tetragonal Mg2SeTe (I-42d, No. 122), (1 1 0) surface, 4.4 Å film by HISS => theoretical minimum direct band gap 4.232 eV
orthorhombic ZrTi2VN4 (F222, No. 22), neutral N monovacancy (v_N) (next to 3 Ti, 1 V and 2 Zr), 32-atom cell by r²SCAN => mean radial displacement of the defect's first coordination shell (positive outward) 0.044 angstrom, maximum host-atom displacement Δr_max 0.123 angstrom
tetragonal Ti3Nb2Ru5 (P4/mmm, No. 123), (1 0 1) surface, 9.0 Å film by HSE => theoretical bandgap 0.00 eV
monoclinic Ag5Cu3 (Cm, No. 8), neutral Ag monovacancy (V_Ag) (site 2 of 4), 32-atom cell, Cu-rich by LDA (remark: doubtful: it includes the strain energy of another functional's geometry) => E_form 1.64 eV